First-principles data

| compound | symmetry | case | method | unrelaxed formation energy [eV] | change of net moment [μB] |
|---|---|---|---|---|---|
| orthorhombic CuGeO3 | Pmma | neutral O vacancy, site 4j at 0.08 0.5 0.22, O-rich | r²SCAN+rVV10 | 4.09 | 0.0 |
| cubic Co3NiSi8 | Pm-3m | neutral Ni vacancy defect (VNi), μ_Ni at the Ni-rich limit | r2SCAN | 2.63 | 0.0 |